DFT results

Q: What does GGA-PBEsol give for MoAs2 (space group C2/m)?
A: The Debye temperature derived from elastic moduli is 441.7 K.

Task: estimate the r2SCAN meta-GGA result for RbPbIrH6 (space group P3m1) (on the lattice of CsPbIrH6).
Answer: static k value 19.3

Task: estimate the WC result for HgPb2SSe2 (space group Imm2).
Answer: density of states within about 0.2 eV of the Fermi energy 0.131 states/eV per atom

Task: estimate the r2SCAN meta-GGA result for Ga7P3As3Sb (space group R3m).
Answer: atomic volume 22.5 A^3/atom

Task: estimate the MACE-MPA-0 (machine-learned potential) result for SnIrBaO6 (space group P312) (remark: not the ground state).
Answer: Hill-averaged shear modulus G_H 26.69 GPa, VRH Young's modulus 71.71 GPa, elastic stiffness coefficient c11 146.9 GPa, elastic stiffness coefficient c12 88.64 GPa, elastic stiffness coefficient c13 44.20 GPa and elastic stiffness coefficient c33 86.72 GPa

Q: What does HSE06 hybrid DFT give for AlFeMn (space group P4/nmm) (remark: doubtful)?
A: The atomic volume is 14.5 A^3/atom.

Q: What does HSE06 hybrid DFT give for HfSn2O6 (space group Cm)?
A: The computed minimum direct band gap is 3.948 eV.

Task: estimate the GGA-PBEsol result for Ga2Te3 (space group I4_1md).
Answer: E_form -0.24 eV per atom
In experiments on Ga2Te3 (α, F-43m), the formation enthalpy is -239 kJ/mol.

Task: estimate the HSE06 hybrid DFT result for RhBaO6I (space group P312) (under +6.75% shear between [11-20] and [0001]).
Answer: computed minimum direct band gap 3.579 eV

Q: What does GGA-PBEsol give for In4As3Bi (space group P-43m)?
A: The E_form is -0.10 eV per atom.

Task: estimate the HSE06 hybrid DFT result for ZnPd2Y (space group Fm-3m).
Answer: E_form -0.87 eV per atom

Q: What does r2SCAN meta-GGA give for Hf2Al (space group P63/mmc) (on the lattice of Nb2Al)?
A: The bulk resistivity × MFP, c direction is 7.733 10⁻¹⁶ Ω m².